At the PBEsol level, monoclinic Ca2SbN3 (#15) shows a lowest optical phonon at the zone centre (negative if imaginary) of 124.0 cm⁻¹.
At the r2SCAN level, orthorhombic CaInAlS4 (#63) shows a lowest optical phonon at the zone centre (negative if imaginary) of 40.29 cm⁻¹, a mean lattice thermal conductivity at 300 K of 5.429 W/(m K) and a mean lattice thermal conductivity at 300 K with a single isotope of each element of 5.451 W/(m K).
According to r2SCAN, rhombohedral KTlBa2Br6 (#146) has a lowest optical phonon at the zone centre (negative if imaginary) of 33.42 cm⁻¹.
According to MACE-MPA-0 (machine-learned potential), monoclinic CsAgLi2Sn2S4 (#8) has a lowest optical phonon at the zone centre (negative if imaginary) of 27.73 cm⁻¹.
According to PBEsol, orthorhombic Hf2NbN (#65) has a lowest optical phonon at the zone centre (negative if imaginary) of 116.9 cm⁻¹.
At the PBEsol level, cubic RhSn2 (#225) (biaxially strained by +1% in the (001) plane) shows a lowest optical phonon at the zone centre (negative if imaginary) of 136.7 cm⁻¹.
According to PBEsol, rhombohedral B7P2Bi3Sb2 (#160) has a lowest optical phonon at the zone centre (negative if imaginary) of 40.82 cm⁻¹.
According to r2SCAN+rVV10, monoclinic NbWTe4 (#8) has a lowest optical phonon at the zone centre (negative if imaginary) of 81.86 cm⁻¹.
At the PBEsol level, Ruddlesden-Popper Ba2SnO4 shows a lowest optical phonon at the zone centre (negative if imaginary) of 86.73 cm⁻¹, a mean lattice thermal conductivity at 300 K of 4.557 W/(m K), a lattice thermal conductivity along the c axis at 300 K of 3.930 W/(m K) and a mean lattice thermal conductivity at 300 K with a single isotope of each element of 4.576 W/(m K).
At the PET-OMat-S+D3(BJ) (machine-learned potential) level, monoclinic N2SeS2O2 (#15) shows a lowest optical phonon at the zone centre (negative if imaginary) of 55.00 cm⁻¹.
At the optB88-vdW level, cubic Sr2AuAs (#225) shows a lowest optical phonon at the zone centre (negative if imaginary) of 68.13 cm⁻¹.
According to PBEsol, Rb2BiSbO4 (C2) (+3% uniaxial strain along [100]) has a lowest optical phonon at the zone centre (negative if imaginary) of 53.21 cm⁻¹, a mean electronic relative permittivity of 3.902 and a long-wavelength refractive index (mean over directions) of 1.975.